First-principles data

Formula & Case & Functional & Remark & Number of contacts per unit area between film Hf and electrode V atoms [per nm²] & Shortest Hf(film)–V(electrode) distance [Å] & avg. contact length, film Hf to electrode V [Å] \\
\hline
VN(110)/FE-Hf0.5Zr0.5O2(001) (Pca2_1)/VN(110) junction at zero bias (short circuit) & 8 cation planes thick, ordered alloy, rock-salt VN strained to fit the film, single domain, polarization counted from cubic fluorite, at the interface that the polarization points away from & r2SCAN+rVV10 & not checked against measurements; the electrode is strained by up to 6.4%; an electrode reconstructed; an interface reacted; the film reconstructed here & 11.4 & 2.95 & 3.49 \\
a shorted capacitor of polar (Pca21) Hf0.5Zr0.5O2 (001) between VO2-ended SrVO3(001) electrodes & 8 cation planes thick, ordered alloy, cubic perovskite SrVO3 strained to fit the film, abrupt single-domain model, polarization counted from cubic fluorite, at the interface that the polarization points away from & r2SCAN+rVV10 & not checked against measurements; the electrode is strained by up to 6.8%; an electrode reconstructed & 11.4 & 3.26 & 3.56 \\